First-principles data

crystal & symmetry & system & theory & remark & result \\
\hline
Cs2Te3 & Cmc21 & interstitial H & r2SCAN+rVV10 with HSE06 band edges & - & unpaired-spin count for q = +1 0.00; unpaired-spin count for q = 0 1; unpaired-spin count for q = -1 0.00 \\
MoFe2 Laves phase & P63/mmc & (10-10) surface, ending in Mo2Fe over 2 Fe & DFT (r2SCAN) & - & perpendicular relaxation of the outermost molybdenum atoms away from the slab's central plane -0.34 angstrom; perpendicular relaxation of the outermost iron atoms away from the slab's central plane 0.12 angstrom \\
AgCaP & P-62m, #189 & C_P center, at (0, 0, 0), Wyckoff 1a & hybrid DFT (HSE06) & - & (0/-1) level relative to the valence band maximum 0.02 eV; (0/-1) level's depth below the conduction band minimum 0.13 eV \\
GaPtTa & F-43m, #216 & V_Ta center, in the growth limit that most favours this defect & r2SCAN with HSE06 band edges & - & formation energy at the VBM for charge state -2 5.29 eV \\
InSbS4 & Imma & (101) surface, ending in half a plane of Sb over 3 S, from the bulk band edges & DFT (r2SCAN) & - & electron affinity (EA) 5.54 eV \\
Al2CaO4 & P2_1/c, #14 & (001) facet, O-terminated, with 2 O beneath, from the bulk band edges & DFT (r2SCAN) & - & E_vac − E_VBM 7.13 eV \\
O9P2Th2 & Cmce, #64 & Cl_O center, 4a position (0, 0, 0), optimal growth conditions for forming this defect & r2SCAN with HSE06 band edges & - & formation energy at the VBM for charge state +1 -3.00 eV; formation energy at the VBM for charge state 0 2.25 eV; formation energy at the VBM for charge state -1 8.59 eV \\
AgBi3O6 & P2/m & (10-1) surface, ending in half a plane of Bi over 2 O, from the bulk band edges & DFT (r2SCAN) & - & electron affinity (EA) 4.70 eV \\
Co2O11Se2V2 & P2_1/m, #11 & - & r2SCAN+U & - & formation enthalpy -1.61 eV atom⁻¹ \\
Ba2O8Si3 & P2_1, #4 & F_O center, at (0.15, 0.36, 0.35), Wyckoff 2a & r2SCAN with HSE06 band edges & - & (+1/-1) level relative to the valence band maximum 3.85 eV; (+1/-1) level's depth below the conduction band minimum 2.44 eV \\
3R-MoTe2 & R3m, #160 & N_Te center, 3a position (0, 0, 0.25), optimal growth conditions for forming this defect & r2SCAN+rVV10 with HSE06 band edges & - & formation energy at the VBM for charge state 0 1.70 eV; formation energy at the VBM for charge state -1 1.98 eV \\
Ag2CuSnSe4 & I-4 & (110) surface, ending in half a plane of Se over AgCuSe2 & r2SCAN+rVV10 & - & E_vac − EF 5.51 eV \\
AlGaO3 & R32, #155 & H_i center, in the growth limit that most favours this defect & r2SCAN with HSE06 band edges & - & formation energy at the VBM for charge state +1 -1.72 eV; formation energy at the VBM for charge state -1 8.52 eV \\
syngenite (K2Ca(SO4)2·H2O) & - & (011) facet, terminated by H (out of H2O), with O, OH (out of H2O) and O beneath & DFT (r2SCAN) & - & perpendicular relaxation of the outermost hydrogen atoms away from the slab's central plane -0.30 angstrom \\
Ga0.75B0.25N & P63mc & random alloy & DFT (r2SCAN) & - & V/N 9.9 Å³ per atom \\
BiCaCu & P6_3/mmc, #194 & (10-12) facet, CuBi-terminated, with 2 Ca beneath & r2SCAN+rVV10 & - & E_vac − EF 3.52 eV \\
SnTa$_2$O$_6$ & C2/c & dysprosium atom occupying a tin lattice site, in the growth regime where the defect forms most readily & r2SCAN with HSE06 band edges & further charges may be stable & formation energy at the VBM for charge state +1 -0.49 eV \\
Cd2MgTe3 & Cc, #9 & Li_Cd center, at (0.0, 0.42, 0.0), Wyckoff 4a & hybrid DFT (HSE06) & further charges may be stable & (+1/-1) level relative to the valence band maximum 0.15 eV; (+1/-1) level's depth below the conduction band minimum 2.00 eV \\
In8Mg & I4/mmm, #139 & (110) facet, terminated by 3 In, with MgIn2 beneath & DFT (r2SCAN) & - & azimuthally averaged tensile surface stress 1.6 N/m \\
BaS4Tm2 & Pnma, #62 & (001) facet, S-terminated, with BaS beneath, from the bulk band edges & r2SCAN+rVV10 & 4f levels left out & electron affinity (EA) 3.73 eV \\
α-Al2O3 & R-3c, #167 & Mn_Al center & r2SCAN with HSE06 band edges & further charges may be stable & zero-phonon line (ZPL) for hole capture at q = -1 4.27 eV; E_rel (h⁺ capture at q = -1) 1.46 eV; mean phonon energy Eph for capture of a hole by the -1 charge state 73 meV; lower bound on the Huang–Rhys factor S for hole capture in charge state -1 20.2; ΔEb (classical, nonradiative hole capture, q = -1) 1.34 eV; luminescence band maximum for radiative capture of a hole by the defect with charge -1 2.80 eV \\
InMgSc6 & P4/mmm, #123 & (001) facet, terminated by 2 Sc, with ScIn beneath & DFT (r2SCAN) & - & E_vac − EF 3.55 eV \\
Ba3S7Ti2 & I4/mmm, #139 & (101) facet, terminated by half a layer of Ba, with S beneath, from the bulk band edges & hybrid DFT (HSE06) & - & E_vac − E_VBM 4.63 eV \\
NaO6SbSr3 & R-3c, #167 & (11-20) facet, terminated by 2 Sr, with 2 O beneath, from the bulk band edges & DFT (r2SCAN) & - & E_vac − E_VBM 4.11 eV \\
alpha-As2BaZn2 & - & V_Ba center, in the growth limit that most favours this defect & r2SCAN with HSE06 band edges & - & E_form (EF at midgap) 0.00 eV \\
Ag2BiSbSe4 & Imma, #74 & Sr_Ag center, at (0, 0, 0), Wyckoff 4a & r2SCAN with HSE06 band edges & further charges may be stable & (+1/0) level relative to the valence band maximum 0.66 eV; (+1/0) level's depth below the conduction band minimum 0.00 eV \\
Ga2Te5 & I4/m, #87 & Sb_Te center, 8h site at (0.19, 0.33, 0), under the most favorable growth conditions for the defect & r2SCAN+rVV10 with HSE06 band edges & further charges may be stable & formation energy at the VBM for charge state -1 1.64 eV \\
L12 AlFe3 & Pm-3m, #221 & (110) facet, terminated by half a layer of Fe, with FeAl beneath & DFT (r2SCAN) & - & local moment on the iron atoms nearest the surface 2.91 μ_B \\
double perovskite MoO6Sr2Zn & I4/m, #87 & (101) facet, terminated by half a layer of Zn, with O beneath, from the bulk band edges & hybrid DFT (HSE06) & - & electron affinity (EA) 2.36 eV \\
MgO & - & Ga_Mg–Ga_Mg center & hybrid DFT (HSE06) & - & (+2/0) level relative to the valence band maximum 5.26 eV; (+2/0) level's depth below the conduction band minimum 1.28 eV; (0/-2) level relative to the valence band maximum 5.95 eV; (0/-2) level's depth below the conduction band minimum 0.59 eV \\
F2OPt & Pca2_1, #29 & F_i center & r2SCAN+rVV10 with HSE06 band edges & - & zero-phonon line (ZPL) for hole capture at q = -1 2.07 eV; E_rel (h⁺ capture at q = -1) 0.66 eV; luminescence band maximum for radiative capture of a hole by the defect with charge -1 1.41 eV; full width at half maximum of the emission band at room temperature for hole capture at charge -1 0.44 eV \\
AgAuS4 & P2/c, #13 & (010) facet, Ag-terminated, with 2 S beneath & DFT (r2SCAN) & - & azimuthally averaged tensile surface stress -0.4 N/m \\